Computed values

formula; space group; case; functional; remark; result
orthorhombic CO2 (carbon dioxide); Pbcn; 0.5 GPa; rev-vdW-DF2; doubtful; hole effective mass (harmonic mean over directions) 2.897 m₀
tetragonal Li2MgGeTe4; I-4; -; BEEF-vdW; -; hole effective mass (harmonic mean over directions) 0.415 m₀
tetragonal Rb2ZrClBr5; I4mm; -; vdW-DF; doubtful; hole effective mass (harmonic mean over directions) 1.382 m₀
C6H4BCl3N2Se; C2/m; -; DFT (LDA); doubtful; hole effective mass (harmonic mean over directions) 2.443 m₀
cubic Hf4IrRh3As4; P-43m; -; vdW-DF-cx; -; hole effective mass (harmonic mean over directions) 0.202 m₀
triclinic ScSeCl7; P1; keeping the AlSeCl7 lattice; r²SCAN+D3(BJ); doubtful; hole effective mass (harmonic mean over directions) 7.348 m₀
triclinic C10H6S2; P-1; keeping the C10H6Se2 lattice; r²SCAN+D3(BJ)-ATM; doubtful; hole effective mass (harmonic mean over directions) 3.506 m₀
monoclinic HfZr2PtS8; P2/m; -; r²SCAN+D3(BJ); -; hole effective mass (harmonic mean over directions) 0.865 m₀
monoclinic C6Cl2N2S4; P21/c; 6 GPa; GAM; doubtful; hole effective mass (harmonic mean over directions) 1.325 m₀
rhombohedral Mg2YSbO6; R3; under +1.2% shear between [0001] and [1-100]; HSEsol; doubtful; hole effective mass (harmonic mean over directions) 3.276 m₀
Al7P4Sb3; R3; -3% biaxial strain in the (11-20) plane; SG4; -; hole effective mass (harmonic mean over directions) 0.345 m₀
monoclinic CsAuTeSe2; C2/c; -; DFT-PBEsol; -; "hole effective mass (harmonic mean over directions) 0.416 m₀; shear modulus (VRH average) 7.94 GPa; Hill Young's modulus EH 20.66 GPa; Poisson's ratio (Hill) 0.301; polycrystalline longitudinal sound velocity 2.087 km s⁻¹"
orthorhombic ordered W0.75Mo0.25S2; Imm2; (010) biaxial strain, ε = -1%; rev-vdW-DF2; -; "hole effective mass (harmonic mean over directions) 0.765 m₀; E(ε) − E(0) 3.487 meV per atom; mean in-plane stress σ∥ (positive = tensile) -2.987 GPa"
hexagonal AlB2N3; P63/m; -; r²SCAN+rVV10; -; hole effective mass (harmonic mean over directions) 1.243 m₀
orthorhombic Nb2MoO8; Cmm2; 2.5 GPa; DFT-r2SCAN; -; hole effective mass (harmonic mean over directions) 2.242 m₀
monoclinic Al2Ge2O7; C2/c; -; DFT-r2SCAN; -; hole effective mass (harmonic mean over directions) 4.696 m₀
trigonal InSiO3; P-31m; -3% [1-100] uniaxial strain, lateral dimensions fixed; TASK; -; hole effective mass (harmonic mean over directions) 1.029 m₀
triclinic C4H6N4O3Se2; P-1; -; HSE06+D3(BJ); doubtful; hole effective mass (harmonic mean over directions) 5.024 m₀
triclinic C12H12N2O2; P-1; 3 GPa; r²SCAN+D3(BJ); -; hole effective mass (harmonic mean over directions) 2.648 m₀
tetragonal Au2InAsSe4; I-4; keeping the Au2GaAsSe4 lattice; mBJ; -; hole effective mass (harmonic mean over directions) 3.107 m₀
triclinic C2H2BClF3N; P-1; 1 GPa; rVV10; doubtful: two programs disagree under rVV10; hole effective mass (harmonic mean over directions) 3.963 m₀
Pb3HgZn3S7; R3m; -; DFT-PBEsol; -; hole effective mass (harmonic mean over directions) 0.440 m₀
MgCd3SeTe3; R3m; -; BLYP; -; hole effective mass (harmonic mean over directions) 0.214 m₀
triclinic Al2Si4S11; P-1; -; r²SCAN+D3(BJ); -; hole effective mass (harmonic mean over directions) 1.836 m₀